{"formula": "RhIn2", "sg": "I4/mcm", "xc": "LDA", "remark": "doubtful: it includes the strain energy of another functional's geometry", "formation enthalpy [eV/atom]": -0.35}
{"formula": "PbCdAg₂S₂Se₂", "sg": "Fmm2", "xc": "AM05", "formation enthalpy [eV/atom]": -0.20}
{"formula": "ordered InSn₀.₅Ge₀.₅Te₃", "sg": "P31m", "xc": "BEEF-vdW", "formation enthalpy [eV/atom]": -0.19}
{"formula": "MnFrBr₃", "sg": "P6₃/mmc", "xc": "r²SCAN", "remark": "not the ground state", "formation enthalpy [eV/atom]": -1.72}
{"formula": "Cu₂RuSc₂", "sg": "I4/mmm", "xc": "HSE06", "formation enthalpy [eV/atom]": -0.52}
{"formula": "RbNaSb2S4", "sg": "C2", "xc": "SG4", "formation enthalpy [eV/atom]": -0.62}
{"formula": "BaO₃", "sg": "Aea2", "xc": "r2SCAN+D3(BJ)", "formation enthalpy [eV/atom]": -1.51}
{"formula": "NbRu3Si2", "sg": "P4/mmm", "xc": "LDA", "remark": "doubtful: it includes the strain energy of another functional's geometry", "formation enthalpy [eV/atom]": -0.57}
{"formula": "ordered SnZnSe₁.₅Te₀.₅", "sg": "C2", "xc": "HSE06", "remark": "doubtful: it relaxed to a cell whose proportions differ from the given one's by over 8%", "formation enthalpy [eV/atom]": -0.46}
{"formula": "BaCaF4", "sg": "I41/amd", "xc": "PBEsol", "formation enthalpy [eV/atom]": -3.88}
{"formula": "Ti4Zn3", "sg": "P6/mmm", "xc": "r2SCAN+D3(BJ)", "formation enthalpy [eV/atom]": -0.21}
{"formula": "NaCsSe", "sg": "P6̄m2", "xc": "HSE06", "formation enthalpy [eV/atom]": -1.13}
{"formula": "Au₃GeBi₂", "sg": "I4/mmm", "xc": "optB88-vdW", "formation enthalpy [eV/atom]": 0.08}
{"formula": "CsFr₂HF₂", "sg": "C2/m", "xc": "PBEsol", "formation enthalpy [eV/atom]": -1.77}
{"formula": "InLa₃O", "sg": "P4/mmm", "xc": "MACE-MPA-0 (machine-learned potential)", "formation enthalpy [eV/atom]": -1.39}
{"formula": "CaMgBi", "sg": "I4/mmm", "xc": "BEEF-vdW", "formation enthalpy [eV/atom]": -0.56}
{"formula": "VWTa₂C₂", "sg": "Pm", "xc": "HSE06", "remark": "doubtful: it includes the strain energy of another functional's geometry", "formation enthalpy [eV/atom]": -0.55}
{"formula": "GaPd₂Sc", "sg": "P4/mmm", "xc": "HSE06", "formation enthalpy [eV/atom]": -0.94}
{"formula": "ordered Cd₀.₅Mg₀.₅Se₀.₂₅Te₀.₇₅", "sg": "R3m", "xc": "optB86b-vdW", "formation enthalpy [eV/atom]": -0.69}
{"formula": "SnTaGe2", "sg": "Pmc21", "xc": "HSE06", "formation enthalpy [eV/atom]": 0.30}
{"formula": "ordered Na₀.₅K₀.₅CdAs", "sg": "P4mm", "xc": "r²SCAN", "formation enthalpy [eV/atom]": -0.50}
{"formula": "Ga4Al2NSb5", "sg": "P3m1", "xc": "SevenNet-0 (machine-learned potential)", "formation enthalpy [eV/atom]": -0.01}
{"formula": "CdZn₅S₄Te₂", "sg": "Cm", "xc": "WC", "remark": "doubtful: it includes the strain energy of another functional's geometry", "formation enthalpy [eV/atom]": -0.58}
{"formula": "In₃MoNb₂Hf₆", "sg": "Cmmm", "xc": "optPBE-vdW", "formation enthalpy [eV/atom]": -0.14}
{"formula": "LaYMo2N6", "sg": "Pm", "xc": "revTPSS", "remark": "doubtful: it includes the strain energy of another functional's geometry", "formation enthalpy [eV/atom]": -0.82}
{"formula": "B₅N₂PAs₂", "sg": "R3m", "xc": "PET-OMAD-S (machine-learned potential)", "formation enthalpy [eV/atom]": -0.10}
{"formula": "Li2PbGeS4", "sg": "I-42m", "xc": "PET-OMat-S (machine-learned potential)", "formation enthalpy [eV/atom]": -0.83}
{"formula": "Al₂InBaGe", "sg": "Imm2", "xc": "HSE06", "formation enthalpy [eV/atom]": -0.31}
{"formula": "Ni2In-type CoMnGe", "xc": "PET-OMat-S (machine-learned potential)", "formation enthalpy [eV/atom]": -0.21}
{"formula": "RhIrSrB₂", "sg": "I4̄m2", "xc": "r2SCAN+rVV10", "formation enthalpy [eV/atom]": -0.61}
{"formula": "PdCo₂Si₂", "sg": "P4/mbm", "xc": "r2SCAN+rVV10", "formation enthalpy [eV/atom]": -0.44}
{"formula": "Ti4As5", "sg": "I4/m", "xc": "r²SCAN", "formation enthalpy [eV/atom]": -0.87}